Calculated properties

According to r2SCAN meta-GGA, an In atom (bonded to 6 O; 3.03 Å from the defect) at an O vacancy holding two H (charge 0; as two H on metals; the missing O was bonded to 1 In, 1 Ga and 2 Zn; nearest metals Ga at 1.8 Å, Zn at 2.0 Å, In at 2.2 Å, Zn at 2.3 Å and In at 3.6 Å) in amorphous InGaZnO4 quenched at 270 K/ps (remark: such values missed their lab check, which had only other elements; a learned potential made the glass) has a quadrupole coupling C_Q of ¹¹⁵In of 164 MHz and a field-gradient asymmetry η of 0.26.